Calculated properties

Within GGA-PBEsol, substitutional arsenic on the tin site in Ti$_2$NbSn in P4$_2$/mmc (1 in every 8 substituted) is found to have an energy of substitution of -0.77 eV.

Within DFT-LDA, substitutional lead on the bismuth site (site 2 of 3) in Bi$_3$SbSe$_3$Te$_3$ in Cm (1 in every 9 substituted) (remark: doubtful: it includes the strain energy of another functional's geometry) is found to have an energy of substitution of 0.15 eV.

Substitutional scandium on the niobium site (site 2 of 2) in NbSe$_2$ in P6$_3$/mmc (1 in every 12 substituted) was studied in HSE06+D3(BJ) (remark: doubtful: it includes the strain energy of another functional's geometry), where its energy of substitution equals -0.64 eV.

Within GGA-PBEsol, substitutional germanium on the silicon site in epsilon-FeSi-type NiSi (1 in every 16 substituted) is found to have an energy of substitution of 0.66 eV.